1. gas-phase dissociation InH2(hmds) → InH2 + hmds, hmds: bis(trimethylsilyl)amido: r²SCAN-D4//ωB97X-D3(BJ) (remark: not checked against measurements) bond dissociation energy at 0 K 3.25 eV
2. gas-phase dissociation AlMe(OH2) → AlMe + H2O: B2GP-PLYP-D3(BJ)//ωB97X-D3(BJ) (remark: not checked against measurements) bond dissociation energy at 0 K 0.26 eV
3. gas-phase dissociation InH(OiPr) → In(OiPr) + H: PBE0-D3(BJ)//ωB97X-D3(BJ) (remark: not checked against measurements) bond dissociation energy at 0 K 0.88 eV
4. the gas-phase dissociation AsH(OH) → AsH + OH: CCSD(T)//ωB97X-D3(BJ) (remark: not checked against measurements) bond dissociation energy at 0 K 3.23 eV